| crystal | symmetry | case | theory | remark | density of states within about 0.4 eV of the Fermi level [states/eV per atom] |
|---|---|---|---|---|---|
| SrCa3Pd4 | P4/mmm | neutral Sr vacancy, 32-atom cell | optPBE-vdW | - | 0.415 |
| A15 Nb₃Si | - | - | MS-B86bl | - | 1.067 |
| Zr2O | P-31m | neutral O interstitial, 27-atom cell | DFT (r2SCAN) | - | 0.377 |
| C₃MoTi₂W | P1 | niobium incorporated on the molybdenum sublattice, 1 out of 4 | DFT (r2SCAN) | - | 0.354 |
| CF₂Ti₂ MXene | - | - | rVV10 | - | 0.350 |
| AgBaMg₂Si | I4mm | - | DFT (r2SCAN) | - | 0.420 |
| La₂Pt₃ScSi₄ | P-4m2 | neutral platinum interstitial, supercell of 30 atoms | DFT (r2SCAN) | - | 0.387 |
| TiV3C2P2 | P3m1 | S substituting for P (next to 3 Ti and 3 V), 1 in 8 | DFT (r2SCAN) | - | 0.402 |
| Ca₂Cu₂Sr | P4/mbm | hafnium incorporated on the strontium sublattice, 1 out of 6 | PBEsol+SOC | - | 0.728 |
| Pb₃Y | Pm-3m | - | WC | doubtful | 0.528 |
| CaAgCu4 | F-43m | neutral Cu vacancy, 24-atom cell | r2SCAN+SOC | - | 0.361 |
| Mg₂Pd₈Zn | Cmmm | lithium incorporated on the magnesium sublattice, 1 out of 6 | DFT (PBEsol) | - | 0.747 |
| ScHf2Pt9 | P4/mmm | neutral Hf vacancy, 24-atom cell | hybrid DFT (HSE06) | - | 0.517 |
| AlS₂Sn | R-3m | - | DFT (PBEsol) | - | 0.208 |
| Ti4InSbN2 | P-6m2 | neutral In vacancy, 32-atom cell | hybrid DFT (HSE06) | - | 0.461 |
| AuAsTe4 | C2/m | - | DFT (PBEsol) | - | 0.512 |